First-principles data

Compound & Space group & Case & Theory & Result \\
\hline
CaYIr2Ga & Imm2 & +3% shear strain between [001] and [100] & DFT (r2SCAN) & density of states within about 0.2 eV of the Fermi level 0.521 states/eV per atom; energy relative to the unstrained cell 2.651 meV/atom; shear stress 1.394 GPa \\
Cu2NiCo & P4/mmm & - & DFT (PBEsol) & density of states within about 0.2 eV of the Fermi level 1.477 states/eV per atom; mean Fermi velocity 1.978 10⁵ m/s; spin polarisation near the Fermi level -77.37 %; shear modulus (Hill average) 67.07 GPa; Young's modulus (Hill average) 180.4 GPa; elastic constant C11 243.3 GPa \\
AgCuS & P6_3/mmc & - & hybrid DFT (HSE06) & density of states within about 0.2 eV of the Fermi level 0.019 states/eV per atom \\
ZrTiNSe & P-6m2 & - & LDA (VWN) & density of states within about 0.2 eV of the Fermi level 0.427 states/eV per atom \\